According to AM05, AlNbO4 in I41md has a hole eff. mass (directional harmonic avg.) of 1.745 m_0, a Hill shear modulus of 103.3 GPa, a Young's modulus (Voigt–Reuss–Hill average) of 266.9 GPa, an elastic constant C11 of 424.4 GPa and an elastic constant C12 of 39.10 GPa.